Computed values

indium aluminum nitride InAl$_{2}$N$_{3}$ (I-4m2) / WC / calculated bandgap energy 1.87 eV
In$_{2}$GaP$_{2}$As (P3m1) / r2SCAN / enthalpy of formation -0.37 eV/atom
anti-CdI2-type tantalum hemicarbide / HSE06 (remark: without LO-TO splitting) / maximum zone-center phonon frequency (no LO-TO splitting) 678 cm⁻¹
AgAsF$_{4}$ (P4/mmm) / r2SCAN / effective mass of electrons 0.50 m0
Ca$_{2}$In$_{4}$S$_{5}$O$_{3}$ (Cm) / LDA (remark: doubtful: it includes the strain energy of another functional's geometry) / mixing energy relative to CaIn$_{2}$O$_{4}$ and CaIn$_{2}$S$_{4}$ in the Fd-3m structure 47.79 meV per atom
W$_{2}$Se$_{3}$Te (P-6m2) / PBEsol+SOC / calculated bandgap energy 0.52 eV
InGa3Al2N6 (P3m1) / r2SCAN / hole conductivity effective mass (directional harmonic mean) 0.683 m0
Ti-Cu-Co compound TiCu$_{2}$Co$_{2}$ (I4/mmm) / r2SCAN / density of states N(E) averaged over approximately E$_{F}$ ± 0.2 eV 0.583 states/eV per atom / spin polarization ratio near the Fermi energy 1.77 % / highest spin magnetic moment among all atomic sites 1.889 μB
GeSi5N8 (F-43m), -1.6% uniaxial strain along [111] / PBEsol (remark: without LO-TO splitting) / maximum zone-center phonon frequency (no LO-TO splitting) 978 cm⁻¹
mercury(II) molybdate (C2/c), +2.4% biaxial strain parallel to (100), zero out-of-plane strain / r²SCAN+SOC / E(ε) − E(0) 6.640 meV per atom / average in-plane stress (σ$_{xx}$ + σ$_{yy}$)/2 (tensile > 0) 3.013 GPa
YGe (P21/m) / HSEsol / calculated bandgap energy 0.00 eV; vs experiment: YGe (Cmcm): band gap 0 eV (metallic, no gap)
Ir-Pt-Sn compound IrPtSn$_{4}$ (P4/mmm), biaxial ε$_{∥}$ = -0.8%, (001) plane / LDA / E(ε) − E(0) 1.223 meV per atom / average in-plane stress (σ$_{xx}$ + σ$_{yy}$)/2 (tensile > 0) -1.357 GPa
ZrV5W2 (I4/mmm) / PBEsol / volume per atom 14.5 Å3/atom
Cs$_{2}$Rb$_{6}$TeSe$_{3}$ (Fmm2) / PBEsol / volume per atom 45.4 Å3/atom
CaZn$_{3}$SeTe$_{3}$ (R3m) / r2SCAN / minimum optical phonon frequency ω$_{min}$ at the Γ point (imaginary modes negative) 21.18 cm⁻¹ / ⟨ε$_{∞}$⟩ 6.539 / directionally averaged long-wavelength refractive index 2.557
tungstic oxide (Pm-3m), +3.6% biaxial strain parallel to (111), zero out-of-plane strain / PBEsol+SOC / E(ε) − E(0) 55.41 meV per atom / average in-plane stress (σ$_{xx}$ + σ$_{yy}$)/2 (tensile > 0) 16.69 GPa
zirconium bismuth selenide ZrBiSe (C2/m) / OFR2 / calculated bandgap energy 0.00 eV
wurtzite zinc(II) sulfide, P = 2 GPa / DD-r²SCANH / calculated direct band gap 4.032 eV; vs experiment: ZnS (2H, P63mc) at ambient pressure: band gap 3.91 eV (2 K, gap at Gamma)
lithium barium thallium antimonide LiBaTlSb$_{2}$ (I-4m2) / SOGGA11 / density of states N(E) averaged over approximately E$_{F}$ ± 0.2 eV 0.238 states/eV per atom
lithium metatitanate (Cmmm), in the unit cell of Li$_{2}$ZrO$_{3}$ / r2SCAN / calculated bandgap energy 2.01 eV
Sn3Se2Te (C2/c) / LDA / volume per atom 27.7 Å3/atom
Rb$_{2}$SeF$_{4}$Br$_{2}$ (I4/mmm) / r2SCAN / volume per atom 26.0 Å3/atom
strontium mercury fluoride SrHgF$_{4}$ (P4/mmm) / HSE06 / calculated bandgap energy 4.28 eV
magnesium lead selenide MgPbSe$_{2}$ (Pmn2$_{1}$) / LDA / calculated bandgap energy 0.42 eV